Calculated properties

- MnPt₇Ge₂ in I4/mmm: HSE near-Fermi-level density of states (DOS, window half-width ≈ 0.2 eV) 0.376 states/eV per atom, spin polarization around the Fermi energy -10.46 %, maximum site-projected spin moment 4.441 μB
- Ta₂W, slab cut parallel to the (110) plane, ~9 Å slab cut parallel to {611} of the cubic parent structure, with Mn occupying the outermost W sites: HSE near-Fermi-level density of states (DOS, window half-width ≈ 0.2 eV) 0.640 states/eV per atom, spin polarization around the Fermi energy -2.07 %, maximum site-projected spin moment 4.040 μB
- NbMoS₃Se in Pm, two-dimensional (2D) nanosheet, layer count 1: HSE03 near-Fermi-level density of states (DOS, window half-width ≈ 0.2 eV) 0.396 states/eV per atom
- ZrTiSiGe in Pm: DFT-LDA near-Fermi-level density of states (DOS, window half-width ≈ 0.2 eV) 0.370 states/eV per atom
- Pd₂ZnIn₂, slab cut parallel to the (100) plane, thickness t ≈ 10 Å (ordered-cell indices), Sn substitution at the outermost In sites: GGA-PBEsol near-Fermi-level density of states (DOS, window half-width ≈ 0.2 eV) 0.338 states/eV per atom
- HfCoSi in P4/nmm, (100) surface, 7.4 Å film: HISS near-Fermi-level density of states (DOS, window half-width ≈ 0.2 eV) 0.324 states/eV per atom
- Y₅IrZn₄ in P4/mmm, (110) slab, 7.4 Å thick film: r2SCAN+SOC near-Fermi-level density of states (DOS, window half-width ≈ 0.2 eV) 0.809 states/eV per atom
- Hf₂AlSi₂ in Immm, (100) slab, 5.7 Å thick film: r²SCAN near-Fermi-level density of states (DOS, window half-width ≈ 0.2 eV) 0.774 states/eV per atom